wurtzite GaN (P63mc), F in an interstitial position (F_i), net spin 0 μB at charge +1 and 1 μB at charge 0
functional: DFT-r2SCAN
remark: one charge is never the lowest (negative U)
mass-weighted displacement ΔQ between charge states +1 and 0: 4.89 amu^½ Å
maximum atomic displacement between charge states +1 and 0: 0.81 Å

intermetallic Al5Mo (R-3c), Mo antisite on the Al site (Mo_Al), the 12c Al site
functional: RPBE + dilute-defect thermodynamics
remark: not checked against measurements
effective energy of formation of the defect at low temperature, stoichiometric crystal: 2.15 eV

MgAl2O4 in the amorphous state, reaction Al-O + H2O → Al-OH + H-O of one molecule with one Al-O bond, at one 1.75 Å bond picked for a low product, with the attacked Al bonded to 4 O, and the leaving O to 2 Al and 1 Mg at angles of 96° and 132° to the bond
functional: r2SCAN+rVV10
remark: a learned potential made the glass; other bonds change too; the molecule falls apart with no barrier; the attacked bond doesn't fully break; includes a lasting rearrangement of the glass
reaction-energy zero-point correction ΔZPE (free gas and pristine glass as reference): 0.13 eV

H–Si(110) (one Si–H bond per surface Si), band of the bend of SiH bonded to three Si (8 modes per cell) at the reacting site after the step Si-H* + MoO2Cl2 → Si-MoO2Cl* + HCl, 1.3 nm² cell
functional: r2SCAN+rVV10
remark: not checked against measurements; this method's intensities are noisy on Si and Ge, and weak ones by twofold or more; the product may have lower forms
integrated IR absorption intensity per cell, polarised along the surface normal: 4.6 km/mol

OH-covered Cu2O(100) (5.6 bridging OH per nm²), a model for native Cu oxide, reaction O-H* + HfCp(NMe2)3 → O-Hf(C5H5)(NMe2)2* + HNMe2 (HfCp(NMe2)3 = (cyclopentadienyl)tris(dimethylamido)hafnium), 1.43 nm² cell
functional: r2SCAN+rVV10
remark: this method missed its lab check on barriers
activation energy Ea referenced to the adsorbed state: 0.18 eV
ETS relative to the separated reactants: -1.06 eV

α-Ta
functional: rev-vdW-DF2
maximum phonon frequency without non-analytical term correction (NAC): 167 1/cm
E_ZPE: 0.021 eV atom⁻¹
vibrational contribution to the molar entropy at 298 K, per mole of formula units: 41.6 J/(mol K)

Ga(OH)2(H2O)–AsH2 + H3O⁺(aq) (Ga–As acid hydrolysis, GaAs cluster model), 6 further explicit waters, etchant at 1 mol/L, hydrolysis
functional: ωB97M-V/C-PCM//B3LYP-D4
remark: this method missed its lab check; the change with temperature is unreliable; the metal has fewer neighbors than in many solids, so may react far more easily than its film; the metal may hold too few waters; ωB97M-V's barriers on metals are below measured ones
log10 of the reaction rate per bond in 1/s from the Eyring equation at 80 °C with 1 M etchant: -2.1
log10 of the reaction rate per bond in 1/s from the Eyring equation at 160 °C with 1 M etchant: 0.5

intermetallic RuAl (Pm-3m), crystal surface cut parallel to the (2 -1 1) plane, unreconstructed, vicinal to Al-ended (100), lowest-energy edge termination in PBEsol at midway chemical potentials, whose least coordinated atom is Al with 6 neighbours, stoichiometric
functional: LDA on rescaled PBEsol geometries
remark: not checked against measurements
E_surf (chemical potentials midway between the pure elements' limits): 2.15 J/m2

4H-SiC (P63mc), O on C's site, on the 2b site with 4 Si neighbours at a mean 1.88 Å
functional: DFT-HSE06
shortest O–Si separation, defect charge +1: 1.84 Å
Δr(O) from the lattice site, q = +1: 0.39 Å
shortest O–Si separation, defect charge 0: 1.75 Å
Δr(O) from the lattice site, q = 0: 0.73 Å

amorphous indium gallium zinc oxide with an atomic ratio of In:Ga:Zn = 2:1:3, O atom (bonded to 1 Ga and 3 Zn; 3.26 Å from the defect) at interstitial H (charge -1; as H on metal; nearest metals Zn at 1.6 Å, Zn at 1.7 Å, In at 2.9 Å, In at 3.1 Å and Zn at 3.3 Å)
functional: DFT-r2SCAN
remark: not checked against measurements; a learned potential made the glass; usually not the lowest form at this charge; without the cell's charged background, about 0.2 eV higher per unit of positive charge; with the core hole its sign may differ
initial-state oxygen 1s core-electron binding energy minus its mean value in the film without defects: -0.24 eV
change in the atom's initial-state O 1s binding energy on introducing the defect: 0.03 eV

a 5-layer stack of BN in Ab Bc Ca Ab Ba stacking, sites lettered from the bottom, anions in capitals
functional: HSE06 on r2SCAN+rVV10 geometries
remark: not checked against measurements
electrostatic potential offset of layer 2 relative to layer 1 (averaged over each layer's atoms, layers labelled from the bottom): 133.4 mV
electrostatic potential offset of layer 3 relative to layer 2 (averaged over each layer's atoms, layers labelled from the bottom): 118.7 mV
electrostatic potential offset of layer 4 relative to layer 3 (averaged over each layer's atoms, layers labelled from the bottom): 115.2 mV
electrostatic potential offset of layer 5 relative to layer 4 (averaged over each layer's atoms, layers labelled from the bottom): -18.1 mV

Si-Ti co-doped m-HfO2 (P21/c), 3.12 cat% Si and 3.12 cat% Ti, stress-free, one quasi-random Hf30SiTiO64 cell
functional: DFT-PBEsol
direction-averaged clamped-strain static permittivity: 19.0
lowest principal static dielectric constant at constant strain: 15.9
median principal value of the static relative permittivity tensor, constant strain: 19.2
largest principal low-frequency dielectric constant, clamped (fixed strain): 21.9

asymmetric Σ3 (55-7)/(-1-13) [1-10] tilt boundary in diamond-cubic germanium
functional: DFT-r2SCAN
remark: not checked against measurements; a lower structure may exist; may depend on the cell's size
GB energy: 0.516 J/m2
grain boundary excess volume per unit area: 0.28 Å

InGaZnO4 in the amorphous state, O atom (bonded to 2 In and 1 Ga; 3.26 Å from the defect) at interstitial H (charge +1; as a hydroxyl; nearest metals In at 2.6 Å, In at 2.6 Å, In at 2.8 Å, Ga at 3.3 Å and In at 3.3 Å)
functional: DFT-r2SCAN
remark: not checked against measurements; a learned potential made the glass; without the cell's charged background, about 0.2 eV higher per unit of positive charge; with the core hole its sign may differ
initial-state oxygen 1s core-electron binding energy minus its mean value in the film without defects: -0.15 eV
change in the atom's initial-state O 1s binding energy on introducing the defect: 0.19 eV

elementary step CH3CH2CHC* + * → CH3CHCHC* + H* on W(110)
functional: RPBE//rev-vdW-DF2
barrier height from the adsorbed reactant to the transition state: 0.40 eV

ethanol adsorbed on clean Cu(111), coverage 1.14 per nm², intact
functional: r2SCAN+rVV10
length of the shortest adsorbate-to-surface O-Cu bond: 2.15 Å
largest change in C-O bond length on adsorption: 0.020 Å

GaF3(01-12) with a single GaF3 unit added, reaction Ga* + 3 F* + 3 SiCl4(g) → GaCl3(g) + 3 SiFCl3(g) at the added Ga atom (originally bonded to 6 F), 2.01 nm² cell
functional: ωB97M-V//r2SCAN+rVV10
remark: r2SCAN+rVV10 missed its lab check on which materials etch
ΔE_overall per atom removed: 0.05 eV

elementary step CH3N(CH2)CH2CN(CH3)CH3* + * → CH3N(CH)CH2CN(CH3)CH3* + H* on Co(0001)
functional: optB88-vdW//rev-vdW-DF2
remark: not checked against measurements
surface reaction energy ΔE, each adsorbate in its own cell: -0.09 eV

gaseous Nb(NtBu)Br2⁻, triplet, anion of: dibromo(tert-butylimido)niobium
functional: r2SCAN-D4//ωB97X-D3(BJ)
remark: the singlet is spin-contaminated, so the true gap may differ much
ΔE(triplet → singlet) excluding zero-point energy: 0.12 eV

OH-terminated amorphous Al2O3 (7.2 OH nm⁻²), O atom (bonded to H and C, and to Al of the surface) of intact adsorbed tBuOH, coverage 0.90 per nm²
functional: r2SCAN ΔSCF on r2SCAN+rVV10 geometries
remark: one small patch, and a learned potential made the glass; the surface is metastable, as it has a lower form
O 1s BE (vs. E_vac of the adsorbate-free surface, one-point calibration to experiment): 539.28 eV
O 1s chemical shift referenced to the substrate's own O 1s line: 3.25 eV
initial-state part of BE(O 1s) − BE(substrate O 1s): 2.53 eV
relaxation contribution to the O 1s chemical shift with respect to the substrate peak: 0.72 eV

RuO4 adsorbed on the clean C54 TiSi2(001) surface, coverage 0.64 per nm², reacted: split into RuO3 (on Si and Ti) and O (on Si and Ti), 1 Ru-O bond opened
functional: rev-vdW-DF2
remark: not checked against measurements; the thin slab distorts; the surface is metastable, as it has a lower form; other products may be lower
adsorption energy with surface reaction, referenced to the gas-phase molecule (exothermic negative): -9.96 eV

model Ru native oxide: disordered RuO2 overlayer on Ru(0001), 3.8 OH per nm², HfCl4 adsorbed, 1.57 nm² cell, gas at 10 Pa
functional: transition-state theory on optB88-vdW//r2SCAN+rVV10
remark: not checked against measurements; includes a change of the surface's moments; its electronic state is in doubt; one patch of a glass that a learned potential made
log10 of the equilibrium fractional coverage of the molecular (non-dissociated) precursor state at 250 °C, ignoring its reactions: 0.0

Ru(0001), with a quarter layer of O in hcp hollows (2×2), surface O atom (bonded to Ru, and to P of the adsorbate; 0.9 Å above the adsorbate-free surface's top heavy atom) beside reacted PCl3 (split into ClP (on O and Ru) and 2 × Cl (on Ru)), coverage 0.99 per nm²
functional: RPBE ΔSCF on r2SCAN+rVV10 geometries
remark: its lab check passed, but had no case like this; other products may be lower
EB(O 1s) (EF = 0, calibrated to one experimental line): 529.75 eV

amorphous indium gallium zinc oxide with an atomic ratio of In:Ga:Zn = 5:1:6, O atom (of those within 4 Å) whose 1s level changes most at interstitial H (charge -1)
functional: LAK on r2SCAN geometries
remark: such values missed their lab check; a learned potential made the glass; some sites include a lasting rearrangement of the glass; most sites probably have a lower form
unsigned ¹⁷O QCC (C_Q), avg. of 16 sites: 2.88 MHz
min abs(C_Q) of ¹⁷O over 16 sites: 1.14 MHz
16-site maximum of the magnitude of C_Q = eQV_zz/h for O-17: 5.09 MHz
standard deviation (1σ) of the magnitude of the ¹⁷O quadrupolar coupling constant C_Q over 16 sites: 1.20 MHz
average absolute ¹⁷O quadrupole coupling constant C_Q for the 3 sites where O is bonded to 2 In and 2 Zn: 2.55 MHz
average absolute ¹⁷O quadrupole coupling constant C_Q for the 3 sites where O is bonded to 1 In and 3 Zn: 2.71 MHz